Ru5Nb2GeB2 (No. 127)
functional: r2SCAN
absorption cross section per unit volume of a small sphere in water from 400 to 700 nm: 7.6 μm²/μm³
absorption cross section per unit volume of a small sphere in water from 700 to 1350 nm: 2.6 μm²/μm³

CaPt2AlSn (P4/nmm)
functional: r2SCAN
absorption cross section per unit volume of a small sphere in water from 400 to 700 nm: 31 μm²/μm³
absorption cross section per unit volume of a small sphere in water from 700 to 1350 nm: 4.7 μm²/μm³

PtCaGe2 (No. 63)
functional: r2SCAN
absorption cross section per unit volume of a small sphere in water from 400 to 700 nm: 19 μm²/μm³
absorption cross section per unit volume of a small sphere in water from 700 to 1350 nm: 9.1 μm²/μm³

RhPt4Cu4 (I4/mmm)
functional: r2SCAN
absorption cross section per unit volume of a small sphere in water from 400 to 700 nm: 16 μm²/μm³
absorption cross section per unit volume of a small sphere in water from 700 to 1350 nm: 2.5 μm²/μm³

RhNi3La2Sb4 (No. 115)
functional: r2SCAN
absorption cross section per unit volume of a small sphere in water from 400 to 700 nm: 18 μm²/μm³
absorption cross section per unit volume of a small sphere in water from 700 to 1350 nm: 6.7 μm²/μm³

SnAl2Pd5Ca2 (No. 127)
functional: r2SCAN
absorption cross section per unit volume of a small sphere in water from 400 to 700 nm: 26 μm²/μm³
absorption cross section per unit volume of a small sphere in water from 700 to 1350 nm: 5.1 μm²/μm³

Al4Ga2Zn (No. 166)
functional: r2SCAN
absorption cross section per unit volume of a small sphere in water from 400 to 700 nm: 2.5 μm²/μm³
absorption cross section per unit volume of a small sphere in water from 700 to 1350 nm: 0.77 μm²/μm³

Ga4Pd4Mg3 (No. 71)
functional: r2SCAN
absorption cross section per unit volume of a small sphere in water from 400 to 700 nm: 20 μm²/μm³
absorption cross section per unit volume of a small sphere in water from 700 to 1350 nm: 2.8 μm²/μm³

CuPd8Ge2 (No. 71)
functional: r2SCAN
absorption cross section per unit volume of a small sphere in water from 400 to 700 nm: 18 μm²/μm³
absorption cross section per unit volume of a small sphere in water from 700 to 1350 nm: 4.4 μm²/μm³

CaSc2Au3 (P4/mmm)
functional: r2SCAN
absorption cross section per unit volume of a small sphere in water from 400 to 700 nm: 29 μm²/μm³
absorption cross section per unit volume of a small sphere in water from 700 to 1350 nm: 6.9 μm²/μm³

Cr3V3Si2 (No. 155)
functional: r2SCAN
absorption cross section per unit volume of a small sphere in water from 400 to 700 nm: 8.7 μm²/μm³
absorption cross section per unit volume of a small sphere in water from 700 to 1350 nm: 2.9 μm²/μm³

NiSrGeN (No. 129)
functional: r2SCAN
absorption cross section per unit volume of a small sphere in water from 400 to 700 nm: 23 μm²/μm³
absorption cross section per unit volume of a small sphere in water from 700 to 1350 nm: 8.8 μm²/μm³

Rh2BiO5 (No. 62)
functional: r2SCAN
absorption cross section per unit volume of a small sphere in water from 400 to 700 nm: 8.7 μm²/μm³
absorption cross section per unit volume of a small sphere in water from 700 to 1350 nm: 8.6 μm²/μm³

Al5RhSc (No. 123)
functional: r2SCAN
absorption cross section per unit volume of a small sphere in water from 400 to 700 nm: 15 μm²/μm³
absorption cross section per unit volume of a small sphere in water from 700 to 1350 nm: 6.0 μm²/μm³

InSrAs (No. 62)
functional: r2SCAN+rVV10
absorption cross section per unit volume of a small sphere in water from 400 to 700 nm: 9.3 μm²/μm³
absorption cross section per unit volume of a small sphere in water from 700 to 1350 nm: 4.0 μm²/μm³

Fe3Ge (Fm-3m)
functional: r2SCAN
absorption cross section per unit volume of a small sphere in water from 400 to 700 nm: 17 μm²/μm³
absorption cross section per unit volume of a small sphere in water from 700 to 1350 nm: 6.4 μm²/μm³